First-principles data

Crystal & Symmetry & Functional & Real relative permittivity (n² − k²) at 633 nm & ε″(633 nm) \\
\hline
orthorhombic PtCrB & Cmcm & r²SCAN & -6.9 & 26 \\
tetragonal CoMo$_{4}$V$_{5}$ & P4/mmm & r²SCAN & -2.7 & 29 \\
orthorhombic Ga$_{8}$Ag$_{3}$Mg$_{3}$ & Immm & r²SCAN & -13 & 43 \\
tetragonal Sn$_{2}$ZnSc$_{2}$ & P4/mbm & r²SCAN & 5.6 & 26 \\
CoNi3Al4 & P4/mmm & r²SCAN & -1.0 & 8.4 \\
orthorhombic RuYSi$_{2}$ & Pnma & r²SCAN & -0.15 & 16 \\
cubic AuCuSb & F$\bar{4}$3m & r²SCAN & 4.4 & 26 \\
tetragonal Au$_{2}$LaGe$_{2}$ & P4/nmm & r²SCAN & 2.0 & 22 \\
YCu4Al & Cmmm & r²SCAN & -11 & 7.5 \\
tetragonal AuPd$_{3}$La$_{2}$Ge$_{4}$ & P$\bar{4}$m2 & r²SCAN & -1.1 & 12 \\
monoclinic Co$_{2}$NbB$_{2}$ & P2$_{1}$/m & r²SCAN & 2.4 & 27 \\
orthorhombic Zn$_{5}$Ni$_{6}$La$_{3}$ & Immm & r²SCAN & -2.5 & 23 \\
tetragonal ScBaP & P4/nmm & r²SCAN+rVV10 & 4.8 & 4.3 \\
orthorhombic ZrHfCuS$_{4}$ & Imma & r²SCAN & 12 & 9.3 \\
monoclinic Cu$_{2}$BS$_{3}$ & Cc & r²SCAN & 2.4 & 1.1 \\
tetragonal Sn$_{3}$Rh$_{4}$YSr$_{2}$ & P$\bar{4}$m2 & r²SCAN & 2.7 & 16 \\
ZrTaSn & I4/mmm & r²SCAN & -0.34 & 21 \\
tetragonal BiLa$_{4}$Se$_{3}$ & I4/mmm & r²SCAN+rVV10 & 3.6 & 3.8 \\
monoclinic Y$_{6}$Sb$_{2}$TeSe$_{3}$ & C2/m & r²SCAN+rVV10 & 2.1 & 4.6 \\
GaMo3Te3 & P63/m & r²SCAN+rVV10 & 24 & 21 \\
Mg3Ag4Ga2 & C2/m & r²SCAN & -11 & 27 \\
RuRhAl2 & P4/mmm & r²SCAN & -0.12 & 12 \\
orthorhombic NbTa & Cmmm & r²SCAN & -2.6 & 11 \\
tetragonal PtNiSrGe$_{2}$ & I$\bar{4}$m2 & r²SCAN & -0.06 & 8.6 \\